DFT results

Zn at a Σ = 5 (001) twist boundary in fcc Cu (solute coverage of one atom per 0.64 nm²) was studied in DFT (r2SCAN) (remark: this method missed its lab check), where its minimum segregation energy over all sites, relative to a substitutional site in bulk Cu (negative if bound) equals -0.12 eV.
interfacial Cl in the Cu(111)/N-TaN(0001) coincidence interface (N-terminated TaN, WC structure type) (substituting on the most compressed Cu site, one solute atom per 0.66 nm², matched at 4:3 surface cells, rotated by 30°, TaN strained by -0.6% and -0.6%) was studied in DFT (r2SCAN) (remark: not checked against measurements; an idealized interface, with no sites tried inside the TaN), where its E_seg vs. substitutional solute in bulk Cu (E_seg < 0: segregation favored) equals -0.09 eV.
Mn at the Cu/TiN coincidence phase boundary with (111) planes facing each other and N-terminated TiN (substituting on the most compressed Cu site, one solute atom per 0.66 nm², matched at 4:3 surface cells, rotated by 30°, TiN strained by -2.4% and -2.4%) was studied in DFT (r2SCAN) (remark: not checked against measurements; an idealized interface, with no sites tried inside the TiN), where its E_seg vs. substitutional solute in bulk Cu (E_seg < 0: segregation favored) equals -0.08 eV.